First-principles data

## clean (100) surface of silicon with buckled dimers in a p(2×2) arrangement, one impact of a neutral 25 eV H atom, incident along the normal, aimed at a point 0.1 Å from the highest Si atom, on a line that passes 0.10 Å from Si at the top and 1.82 Å from Si 1.4 Å below the top, slab at 0 K
r²SCAN molecular dynamics results
remark: the pseudopotentials make the closest collision's repulsion too low; one trajectory, not a mean
H projectile depth at deepest penetration (from the topmost host atom, positive downward): -0.63 Å
minimum projectile–Si separation during the impact: 0.65 Å
maximum Si recoil energy in the slab: 3.64 eV

## bare (110) face of Mo, one impact of a neutral 25 eV H atom, incident along the normal, aimed at a point 0.1 Å from the highest Mo atom, on a line that passes 0.10 Å from Mo at the top and 1.47 Å from Mo 2.1 Å below the top, slab at 0 K
r²SCAN molecular dynamics results
remark: one trajectory, not a mean; leaves out the loss to the electrons, which may be larger
H projectile depth at deepest penetration (from the topmost host atom, positive downward): -0.77 Å
minimum projectile–Mo separation during the impact: 0.79 Å
maximum Mo recoil energy in the slab: 1.02 eV

## rearranged form of amorphous SiO2 with F, one impact of a neutral 25 eV H atom, incident along the normal, aimed at a point 0.1 Å from the highest Si atom, on a line that passes 0.89 Å from F 0.8 Å above the top and 0.10 Å from Si 0.4 Å below the top, slab at 0 K
r²SCAN molecular dynamics results
remark: one trajectory, not a mean; a learned potential made the glass
H projectile depth at deepest penetration (from the topmost host atom, positive downward): -0.26 Å
minimum projectile–F separation during the impact: 0.95 Å
minimum projectile–O separation during the impact: 1.45 Å
minimum projectile–Si separation during the impact: 0.78 Å
maximum O recoil energy in the slab: 0.45 eV
maximum Si recoil energy in the slab: 1.69 eV

## monoclinic-phase HfO2(-111) without adsorbates, one impact of a neutral 25 eV H atom, incident along the normal, aimed at a point 0.1 Å from the highest Hf atom, on a line that passes 1.69 Å from O at the top and 0.10 Å from Hf 0.9 Å below the top, slab at 0 K
PBEsol molecular dynamics results
remark: not checked against measurements; one trajectory, not a mean
H projectile depth at deepest penetration (from the topmost host atom, positive downward): 0.07 Å
greatest recoil energy of any of the slab's atoms: 0.55 eV

## monolayer of MoS2, one impact of a neutral 25 eV H atom, incident along the normal, aimed at a point 0.1 Å from the highest Mo atom, on a line that passes 1.77 Å from S at the top and 1.80 Å from S at the top, slab at 0 K
r²SCAN molecular dynamics results
remark: one trajectory, not a mean
H projectile depth at deepest penetration (from the topmost host atom, positive downward): 0.77 Å
minimum projectile–Mo separation during the impact: 0.80 Å
minimum projectile–S separation during the impact: 1.59 Å
maximum S recoil energy in the slab: 0.13 eV
maximum Mo recoil energy in the slab: 1.02 eV